compound; system; method; remark; result
scission of surface-bound CH3C(CH)CH2 into surface-bound CH3CCH2 and CH on the N/Ti termination of TiN(100); -; harmonic transition-state theory on rev-vdW-DF2; this method missed its lab check on barriers; "log10 of the forward rate coefficient in s⁻¹ at 200 °C -4.7; log10 of the forward rate coefficient in s⁻¹ at 300 °C -1.7; log10 of the forward rate coefficient in s⁻¹ at 400 °C 0.4; common logarithm of the rate constant of the back reaction in s⁻¹ per site, at 300 °C and unit coverages 7.4"
reaction Mo((CH3)3CN)2(N(CH3)2)* → Mo((CH3)3CN)(N(CH3)2)* + (CH3)3CN* on Si-terminated hexagonal MoSi2(10-11); -; harmonic transition-state theory on rev-vdW-DF2; this method missed its lab check on barriers; "log10 of the forward rate coefficient in s⁻¹ at 200 °C 5.5; log10 of the forward rate coefficient in s⁻¹ at 300 °C 6.7; log10 of the forward rate coefficient in s⁻¹ at 400 °C 7.6; common logarithm of the rate constant of the back reaction in s⁻¹ per site, at 300 °C and unit coverages 2.8"
the reaction NH3* + Cl* → NH2* + HCl* on Ni/Si-terminated NiSi(010) (axes b < a < c); -; harmonic transition-state theory on r2SCAN+rVV10//rev-vdW-DF2; "the same calculation in rev-vdW-DF2 missed its lab check on barriers; a lower minimum lies just before the saddle"; "log10 k_fwd (s⁻¹ per site, unit coverages) at 200 °C -0.4; log10 k_fwd (s⁻¹ per site, unit coverages) at 300 °C 2.2; log10 k_fwd (s⁻¹ per site, unit coverages) at 400 °C 4.1"
CH3CH(ads) → CH3(ads) + CH(ads) on Ru(10-15); -; harmonic transition-state theory on optB88-vdW//rev-vdW-DF2; the same calculation in rev-vdW-DF2 missed its lab check on barriers; "log10 of the forward rate coefficient in s⁻¹ at 200 °C 3.2; log10 of the forward rate coefficient in s⁻¹ at 300 °C 4.9; log10 of the forward rate coefficient in s⁻¹ at 400 °C 6.1; common logarithm of the rate constant of the back reaction in s⁻¹ per site, at 300 °C and unit coverages -0.3"
reaction Ir(PF3)* → Ir* + PF3* on Al/Ir-terminated IrAl(110); -; harmonic transition-state theory on r2SCAN+rVV10//rev-vdW-DF2; "the same calculation in rev-vdW-DF2 missed its lab check on barriers; no saddle, as the path falls straight to the products"; "log10 of the forward rate coefficient in s⁻¹ at 200 °C 0.0; log10 of the forward rate coefficient in s⁻¹ at 300 °C 2.2; log10 of the forward rate coefficient in s⁻¹ at 400 °C 3.6; common logarithm of the rate constant of the back reaction in s⁻¹ per site, at 300 °C and unit coverages 2.0"
the reaction Al(CH3)Cl2* → Al(CH3)Cl* + Cl* on Al-terminated RuAl(100); -; harmonic transition-state theory on r2SCAN+rVV10//rev-vdW-DF2; the same calculation in rev-vdW-DF2 missed its lab check on barriers; "log10 of the forward rate coefficient in s⁻¹ at 200 °C 6.1; log10 of the forward rate coefficient in s⁻¹ at 300 °C 7.4; log10 of the forward rate coefficient in s⁻¹ at 400 °C 8.2; common logarithm of the rate constant of the back reaction in s⁻¹ per site, at 300 °C and unit coverages 11.7; log10 γ at 300 °C, γ = reaction probability per gas-surface collision 0.0"
decomposition SiN(CH3)2* ⟶ N(CH3)2* + Si* over Si-terminated Mo3Si(110); -; harmonic transition-state theory on optB88-vdW//rev-vdW-DF2; the same calculation in rev-vdW-DF2 missed its lab check on barriers; "log10 of the forward rate coefficient in s⁻¹ at 200 °C 11.6; log10 of the forward rate coefficient in s⁻¹ at 300 °C 12.0; log10 of the forward rate coefficient in s⁻¹ at 400 °C 12.2; common logarithm of the rate constant of the back reaction in s⁻¹ per site, at 300 °C and unit coverages 10.9"
the reaction CH3CCH2* → CH2CCH2* + H* on Al-terminated θ-CuAl2(001); -; harmonic transition-state theory on rev-vdW-DF2; this method missed its lab check on barriers; "log10 of the forward rate coefficient in s⁻¹ at 200 °C -1.7; log10 of the forward rate coefficient in s⁻¹ at 300 °C 0.9; log10 of the forward rate coefficient in s⁻¹ at 400 °C 2.7; common logarithm of the rate constant of the back reaction in s⁻¹ per site, at 300 °C and unit coverages 4.2"
CH2NH2* → CH2NH* + H* step on ruthenium/silicon-terminated CsCl-type RuSi(110); -; harmonic transition-state theory on RPBE//rev-vdW-DF2; -; "log10 of the forward rate coefficient in s⁻¹ at 200 °C 1.0; log10 of the forward rate coefficient in s⁻¹ at 300 °C 3.1; log10 of the forward rate coefficient in s⁻¹ at 400 °C 4.6; common logarithm of the rate constant of the back reaction in s⁻¹ per site, at 300 °C and unit coverages 6.0"
W(OH)F4* + H* → WF4* + H2O* on W(110); -; harmonic transition-state theory on r2SCAN+rVV10//rev-vdW-DF2; "the same calculation in rev-vdW-DF2 missed its lab check on barriers; the saddle is only one stage's, and another may be higher; DFT didn't follow the whole path"; "log10 k_fwd (s⁻¹ per site, unit coverages) at 200 °C -7.3; log10 k_fwd (s⁻¹ per site, unit coverages) at 300 °C -3.7; log10 k_fwd (s⁻¹ per site, unit coverages) at 400 °C -1.2; common logarithm of the rate constant of the back reaction in s⁻¹ per site, at 300 °C and unit coverages 4.7"
the reaction cyclo[CH(CH3)CH2CH2CH2CH2]* → cyclo[C(CH3)CH2CH2CH2CH2]* + H* on Rh(111); -; harmonic transition-state theory on r2SCAN+rVV10//rev-vdW-DF2; "the same calculation in rev-vdW-DF2 missed its lab check on barriers; the slab's lower magnetic state isn't used"; "log10 of the forward rate coefficient in s⁻¹ at 200 °C 5.9; log10 of the forward rate coefficient in s⁻¹ at 300 °C 7.0; log10 of the forward rate coefficient in s⁻¹ at 400 °C 7.8; common logarithm of the rate constant of the back reaction in s⁻¹ per site, at 300 °C and unit coverages 6.2; log10 γ at 300 °C, γ = reaction probability per gas-surface collision -1.0"
Mo(110): cyclo[CCHCH(O)CHCHCH]* → cyclo[CCCH(O)CHCHCH]* + H*; -; harmonic transition-state theory on r2SCAN+rVV10//rev-vdW-DF2; the same calculation in rev-vdW-DF2 missed its lab check on barriers; "log10 of the forward rate coefficient in s⁻¹ at 200 °C 2.5; log10 of the forward rate coefficient in s⁻¹ at 300 °C 4.4; log10 of the forward rate coefficient in s⁻¹ at 400 °C 5.7; common logarithm of the rate constant of the back reaction in s⁻¹ per site, at 300 °C and unit coverages 1.9"
the reaction Ir(MeCp)(cod)* + O* → Ir(cyclo[CCH2CH2CHCHCH2CH2CH])(MeCp)* + OH* on Ir(111); cod: 1,5-cyclooctadiene; harmonic transition-state theory on rev-vdW-DF2; "this method missed its lab check on barriers; a lower path, on which other bonds change too, may exist"; "log10 k_fwd (s⁻¹ per site, unit coverages) at 200 °C 2.5; log10 k_fwd (s⁻¹ per site, unit coverages) at 300 °C 4.4; log10 k_fwd (s⁻¹ per site, unit coverages) at 400 °C 5.7; common logarithm of the rate constant of the back reaction in s⁻¹ per site, at 300 °C and unit coverages -14.7"
surface reaction MoO2(NH)Cl2(ads) → MoO2(HCl)NCl(ads) on Mo/N-terminated β-Mo2N(001); -; harmonic transition-state theory on rev-vdW-DF2; "this method missed its lab check on barriers; no saddle was found on the path"; "log10 of the forward rate coefficient in s⁻¹ at 200 °C 0.7; log10 of the forward rate coefficient in s⁻¹ at 300 °C 3.0; log10 of the forward rate coefficient in s⁻¹ at 400 °C 4.7"
CH3NH(ads) → CH2NH(ads) + H(ads) on Si-terminated C54-phase TiSi2(111); -; harmonic transition-state theory on r2SCAN+rVV10//rev-vdW-DF2; the same calculation in rev-vdW-DF2 missed its lab check on barriers; "log10 of the forward rate coefficient in s⁻¹ at 200 °C -0.5; log10 of the forward rate coefficient in s⁻¹ at 300 °C 1.8; log10 of the forward rate coefficient in s⁻¹ at 400 °C 3.4; common logarithm of the rate constant of the back reaction in s⁻¹ per site, at 300 °C and unit coverages 3.9"
CHNH2* → CHNH* + H* on Al/Ni-terminated NiAl(110); -; harmonic transition-state theory on RPBE//rev-vdW-DF2; -; "log10 of the forward rate coefficient in s⁻¹ at 200 °C 3.8; log10 of the forward rate coefficient in s⁻¹ at 300 °C 5.5; log10 of the forward rate coefficient in s⁻¹ at 400 °C 6.7; common logarithm of the rate constant of the back reaction in s⁻¹ per site, at 300 °C and unit coverages 2.8"